| compound | symmetry | system | theory | remark | result |
|---|---|---|---|---|---|
| Mg2TaPt3 | P4/mmm | Cd substituting for Mg, 1 in 8 | DFT-LDA | - | DOS near E_F (about ±0.4 eV) 0.407 states/eV per atom |
| URuGa | P31m, no. 157 | - | r2SCAN meta-GGA | - | DOS near E_F (about ±0.4 eV) 1.112 states/eV per atom; spin polarisation near the Fermi level 34.08 %; maximum spin magnetic moment on a single atom 1.968 μB |
| Hf₂MnCo₃ | P6₃/mmc, no. 194 | Hf-site Zr (ZrHf), 1 out of 12 | DFT (PBEsol) | not the ground state | DOS near E_F (about ±0.4 eV) 1.189 states/eV per atom; spin polarisation near the Fermi level 1.24 %; net spin magnetization integrated over the cell 2.322 μB; maximum spin magnetic moment on a single atom 0.569 μB |
| Au₃Cu | Pm-3m, no. 221 | Au-site Hg (HgAu), with 8.33% mercury | HSE06 hybrid DFT | - | DOS near E_F (about ±0.4 eV) 0.228 states/eV per atom |
| Mg₂InBi | Pmmn, no. 59 | In-site Cd (CdIn), 1 out of 8 | N12 | - | DOS near E_F (about ±0.4 eV) 0.444 states/eV per atom |
| Ta2AlC MAX phase | P63/mmc | Ir substituting for Ta, 1 in 16 | r2SCAN+rVV10 | - | DOS near E_F (about ±0.4 eV) 0.338 states/eV per atom |
| Ti₂Cr₂C₃N | R-3m, no. 166 | neutral antisite Ti on the Cr sublattice (TiCr), calculated in a cell of 32 atoms | DFT (PBEsol) | - | DOS near E_F (about ±0.4 eV) 0.486 states/eV per atom |
| Zr4V2C3N3 | P3m1 | - | AM05 | - | DOS near E_F (about ±0.4 eV) 0.480 states/eV per atom; spin polarisation near the Fermi level 16.59 %; maximum spin magnetic moment on a single atom 0.802 μB |
| W4MoSi10 | C2/m | - | SCAN+rVV10 | - | DOS near E_F (about ±0.4 eV) 0.095 states/eV per atom |
| Y₃Si₂ | P4/mbm, no. 127 | Si-site Al (AlSi), with 25% aluminum | r2SCAN meta-GGA | - | DOS near E_F (about ±0.4 eV) 0.782 states/eV per atom |
| Ca₆RuO₈ | Fm-3m, no. 225 | - | rVV10 | - | DOS near E_F (about ±0.4 eV) 0.262 states/eV per atom; spin polarisation near the Fermi level -98.21 %; maximum spin magnetic moment on a single atom 1.451 μB |
| Ti₃Ge | Pm-3n, no. 223 | neutral antisite Ti on the Ge sublattice (TiGe), calculated in a cell of 32 atoms | DFT (PBEsol) | - | DOS near E_F (about ±0.4 eV) 1.330 states/eV per atom |
| Ru₃NiAl₄ | I4/mmm, no. 139 | - | HSE06 hybrid DFT | - | DOS near E_F (about ±0.4 eV) 0.300 states/eV per atom |
| Hf₂TiTaN | P4/mmm, no. 123 | neutral Hf-site vacancy (VHf), calculated in a cell of 40 atoms | WC | - | DOS near E_F (about ±0.4 eV) 0.820 states/eV per atom |
| La₂Pd₄Zn₃In | P-4m2, no. 115 | neutral antisite La on the Pd sublattice (LaPd) (site 2 of 3), calculated in a cell of 30 atoms | DFT (PBEsol) | - | DOS near E_F (about ±0.4 eV) 0.626 states/eV per atom |
| CeMnNi₄ | F-43m, no. 216 | Ce-site Y (YCe), 1 out of 4 | TM | - | DOS near E_F (about ±0.4 eV) 0.889 states/eV per atom; spin polarisation near the Fermi level -36.97 %; net spin magnetization integrated over the cell 20.02 μB; maximum spin magnetic moment on a single atom 3.835 μB |